DFT results

Within HSE06 + one-dimensional multiphonon theory, interstitial hydrogen adjacent to a nitrogen substitutional on oxygen in monoclinic HfO2 (3-fold Hf-coordinated O site, mean distance 2.08 Å, total magnetic moment 0 μB for q = +2 and 1 μB for q = +1) (remark: a lower electronic state was found; one charge is never the lowest (negative U); the carrier changes its orbital on the way; one vibration describes it poorly; the host also self-traps holes; such values missed their lab check badly, and real capture can be far faster) is found to have a direct multiphonon capture cross-section at 300 K (hole capture at charge +1) of 2.2e-21 cm², a direct multiphonon capture cross-section at 150 K (hole capture at charge +1) of 3.3e-24 cm², a direct multiphonon capture cross-section at 450 K (hole capture at charge +1) of 4.8e-20 cm², a direct multiphonon capture coefficient at 300 K (hole capture at charge +1) of 1.5e-14 cm³/s and an activation energy of the capture cross-section near 300 K (hole capture at charge +1) of 0.22 eV.
Interstitial cobalt in 4H-CSi (μ_tot(q = +1) = 2 μB, μ_tot(q = 0) = 1 μB, q = 0 in a metastable atomic configuration) was studied in HSE06 + one-dimensional multiphonon theory (remark: one charge is never the lowest (negative U); a lower electronic state was found; the carrier changes its orbital on the way; one vibration describes it poorly; other routes probably dominate; such values missed their lab check badly, and real capture can be far faster), where its direct multiphonon capture cross-section at 300 K (electron capture at charge +1) equals 8.4e-15 cm², its direct multiphonon capture cross-section at 150 K (electron capture at charge +1) equals 9.8e-15 cm², its direct multiphonon capture cross-section at 450 K (electron capture at charge +1) equals 6.9e-15 cm², its direct multiphonon capture coefficient at 300 K (electron capture at charge +1) equals 1.7e-07 cm³/s and its activation energy of the capture cross-section near 300 K (electron capture at charge +1) equals -0.01 eV.